{"compound": "Rh(C₂H₄)₂ on the (111) surface of rhodium", "method": "rev-vdW-DF2", "shortest bond from adsorbate Rh to surface Rh [angstrom]": 2.43, "d(C_ads–Rh_surf), shortest [angstrom]": 2.17, "length of the longest Rh-C bond within the adsorbed species [angstrom]": 2.16, "longest C-C bond length in the adsorbate [angstrom]": 1.46}
{"compound": "AlBrI₃* -> AlI₃* + Br* on γ-TiAl(110) with Al termination", "method": "harmonic transition-state theory on r2SCAN+rVV10//rev-vdW-DF2", "remark": "the same calculation in rev-vdW-DF2 missed its lab check on barriers; the slab's lower magnetic state isn't used; a reactant or product has no intact minimum", "lg(k_fwd/s⁻¹) at 200 °C": 5.0, "lg(k_fwd/s⁻¹) at 300 °C": 6.3, "lg(k_fwd/s⁻¹) at 400 °C": 7.2}
{"compound": "InGaZnO₄:Ge (R3m, 11.1% substitution on the Ga site, [Ge] = 1.4×10²¹ cm⁻³)", "system": "layered Ga/Zn ordering, periodically repeated neutral impurities, r2SCAN lattice of the pure host crystal, spin-orbit coupling not included", "method": "TASK on r2SCAN geometries", "remark": "not checked against measurements", "calculated energy gap of the pure host crystal [eV]": 2.672}
{"compound": "the reaction CHCHO* → C2H2* + O* on Co(0001)", "method": "harmonic transition-state theory on r2SCAN+rVV10//rev-vdW-DF2", "remark": "the same calculation in rev-vdW-DF2 missed its lab check on barriers", "lg(k_fwd/s⁻¹) at 200 °C": 4.8, "lg(k_fwd/s⁻¹) at 300 °C": 6.3, "lg(k_fwd/s⁻¹) at 400 °C": 7.3, "log10 of the reverse rate coefficient in s⁻¹ per surface site at 300 °C, for unit coverages of the reacting species": -1.8}
{"compound": "perovskite cell of 4 SrTiO₃ units with 1 of its titanium atoms replaced by zirconium", "system": "monodomain P1 phase in a (001) film, misfit strain u_m = +2%, pseudocubic axes a ≤ b, constant-strain conditions, T = 0 K", "method": "DFT-LDA", "remark": "the same calculation in r2SCAN+rVV10 missed its lab check; for one orientation of the dopants; the field probably drives it into or near another form; the cell is polar, so this may be a frozen ferroelectric's response; omits the quantum motion that keeps real SrTiO3 non-polar", "ΔD/(ε_0 ΔE) normal to the film between E = ±1 MV/cm": 124, "through-thickness polarization induced by a 1 MV/cm field (polarity with the weaker response) [μC/cm²]": 5.45, "energy stored per unit volume at a through-thickness field of 1 MV/cm of the stiffer polarity [J/cm³]": 2.47}
{"compound": "the gas-phase dissociative ionization e⁻ + AsOI2 → AsI2 + O⁺ + 2 e⁻", "method": "B2GP-PLYP-D3(BJ)//ωB97X-D3(BJ)", "remark": "not checked against measurements", "thermochemical threshold at 0 K [eV]": 17.00}
{"compound": "gas-phase reaction SiHMe(OEt)2 + NH3 → SiMe(NH2)(OEt)2 + H2", "method": "PBE0-D3(BJ)", "remark": "not checked against measurements; the barrier from the reactants' complex may be much higher", "enthalpy of activation at 298 K (one step, relative to separated reactants) [kJ mol⁻¹]": 132.8, "activation entropy at 298 K and 1 bar for a single step, relative to separated reactants [J/(mol K)]": -164}
{"compound": "Hf-substituted rutile TiO₂ (1 Hf_Ti per 8-f.u. cell)", "system": "film with +2% biaxial strain in the (001) plane, C2 symmetry, ideal rutile frame with a ≤ b", "method": "r2SCAN+rVV10", "remark": "this method missed its lab check; functionals disagree on how polar it is; the cell is polar, so this may be a frozen ferroelectric's response; r2SCAN+rVV10 missed a lab check of how strain shifts anatase's soft mode; undoped rutile TiO2 comes out much too soft", "soft-mode frequency along the a axis [cm⁻¹]": 32, "soft-mode frequency along the b axis [cm⁻¹]": 32, "polar soft-mode frequency ω_SM along c [cm⁻¹]": 89, "relative weight of the soft mode in the phonon part of the permittivity (E ∥ a)": 0.51, "soft-mode fraction of the ionic dielectric tensor component ε_ion,bb": 0.51, "soft-mode fraction of the ionic dielectric constant along c": 0.41}